Calculated properties

Q: What does WC give for rock salt muriate of potash (space group Fm3̄m)?
A: The theoretical widest gap near the Fermi level is 5.125 eV and the theoretical gap between filled and empty levels is 5.125 eV.
When it is measured, the band gap is 8.4 eV (rocksalt).

Task: estimate the PBE+D3(BJ) result for AgAl(112̄0) surface (space group R3̄m) (8.8 Å slab).
Answer: density of states within about 0.2 eV of the Fermi level 0.400 states/eV per atom

Task: estimate the PBEsol result for ZrTi₃SO₇ (space group Cm).
Answer: mean distance from O to its 3 nearest neighbours 2.027 Å and mean distance from S to its 3 nearest neighbours 2.347 Å

Q: What does LDA give for a (112̄0)-oriented slab of Ga₂NAs (ca. 7 Å thick, in the ordered crystal's own setting)?
A: The electron affinity is 4.60 eV.

Q: What does r2SCAN give for a neutral Mn-on-Sr antisite in Sr2MnO4 (space group I4/mmm) (28-atom cell)?
A: The net spin moment of the cell is 5 μB.

Task: estimate the PBEsol result for TiGeCSi(112̄0) surface (space group P3m1) (3.6 Å slab).
Answer: electron affinity 3.29 eV

Task: estimate the PBEsol result for the V_C⁰ defect (site 5 of 8) in SnSi₇C₈ (space group Cm) (pure-element reservoirs, 32-atom supercell).
Answer: defect formation energy 4.06 eV

Q: What does r²SCAN+rVV10 give for the Hᵢ⁰ defect in aluminium nitride (space group F4̄3m) (54-atom host supercell) (remark: doubtful)?
A: The net spin moment of the cell is 0.333 μB and the largest spin moment on one atom is 0.001 μB.

Q: What does HSE06@PBE give for W₃S₅Se (space group Cm)?
A: The theoretical smallest direct gap is 2.297 eV.

Task: estimate the LDA result for Ca₃S₂Se(112̄0) surface (space group P6̄m2) (8.0 Å slab).
Answer: electron affinity 2.73 eV

Task: estimate the PBEsol result for WMoSi₄(100) surface (space group C2/m) (11.7 Å slab).
Answer: density of states within about 0.2 eV of the Fermi level 0.412 states/eV per atom

Task: estimate the PBEsol result for a (0001)-oriented slab of cobalt metal (thickness ~8 Å, Pd replacing the outermost Co atoms).
Answer: mean distance to the nearest neighbour 2.424 Å, height between the outermost atoms 6.337 Å and distance from a replaced site to the nearest atom of the rest of the film 2.630 Å

Task: estimate the r2SCAN result for the Al_In defect (next to 10 Au and 2 Ni) in Ni₅Au₇AgIn₃ (space group Amm2) (on 1 of 6 sublattice sites).
Answer: density of states within about 0.4 eV of the Fermi level 0.564 states/eV per atom

Q: What does PBEsol give for the S_I defect in a sheet of zinc(II) iodide (on 1 of 24 sublattice sites)?
A: The electron affinity is 5.44 eV.

Task: estimate the PBEsol result for silicon dicarbide(112̄0) surface (space group P3̄m1) (5.8 Å slab).
Answer: work function 4.77 eV

Q: What does PBEsol+D3(BJ) give for the Bi_Ge defect in beta-trigermanium tetranitride (space group P6₃/m) (on 1 of 12 sublattice sites) (remark: doubtful: it includes the strain energy of another functional's geometry)?
A: The substitution energy is 4.52 eV.

Q: What does r2SCAN give for the As_B⁰ defect in In₂BP₂As (space group I4̄m2) (30-atom host supercell)?
A: The mean outward shift of the defect site's first shell of neighbours is 0.463 Å and the largest shift of a host atom is 0.475 Å.

Task: estimate the PBEsol+D3 result for In₅GaTe₃Se₃ (space group Cm) (remark: doubtful: it includes the strain energy of another functional's geometry).
Answer: energy of formation -0.38 eV/atom

Q: What does r2SCAN give for the Zn_Hg defect in Pt₃Hg (space group Pm3̄m) (on 1 of 8 sublattice sites)?
A: The lattice constant a is 4.022 Å, the mean distance from the doped site to its 12 nearest neighbours is 2.782 Å and the change in volume per atom is -1.189 %.

Q: What does PBE give for nickel disulphide(001) surface (space group Pnma) (5.5 Å slab)?
A: The surface energy is 0.25 J/m2.

Task: estimate the optB88-vdW result for a 2D slab of zirconium chloronitride (space group R3̄m) (1L nanosheet).
Answer: ionization energy 7.02 eV

Task: estimate the LDA result for a sheet of SbPO4 (space group P21/m) (2 layers).
Answer: electron affinity 2.56 eV

Task: estimate the r2SCAN result for a 2D slab of nickel monotelluride (space group R3̄m) (3 layers thick).
Answer: density of states within about 0.2 eV of the Fermi level 0.670 states/eV per atom

Task: estimate the PBE result for a 2D slab of AgP₂SbSe₆ (space group C2) (2 layers thick).
Answer: electron affinity 4.09 eV

Q: What does PBEsol give for a vanadium-on-Nb substitution in D022 niobium trialuminide (space group I4/mmm) (on 1 of 9 sublattice sites)?
A: The density of states within about 0.4 eV of the Fermi level is 0.169 states/eV per atom.

Task: estimate the LDA result for the (001) surface of B20 MnSi (space group P213) (4.4 Å film).
Answer: density of states within about 0.2 eV of the Fermi level 0.780 states/eV per atom, spin polarisation near the Fermi level -22.90 % and largest spin moment on one atom 2.391 μB

Q: What does PBEsol give for FeVSi₂(001) surface (space group P2₁) (9.1 Å slab) (remark: doubtful)?
A: The work function is 4.03 eV.

Q: What does HSEsol give for a neutral S vacancy in a sheet of SnS2 (36-atom cell) (remark: doubtful)?
A: The electron affinity is 5.04 eV.

Task: estimate the PBE result for the Hᵢ⁰ defect in TaNbN (space group P31m) (27-atom host supercell).
Answer: largest shift of a host atom 0.027 Å

Q: What does LDA give for the Si_Ni⁰ defect in fluorite-type nickel disilicide (24-atom host supercell)?
A: The density of states within about 0.4 eV of the Fermi level is 0.289 states/eV per atom.

Q: What does PBE+D3(BJ) give for Sn₃SSe₅ (space group R3)?
A: The mean electron mass is 0.27 m_e.

Q: What does r²SCAN+D3(BJ) give for YTaSe₃S₃ (space group Pm)?
A: The volume is 22.0 Å³/atom.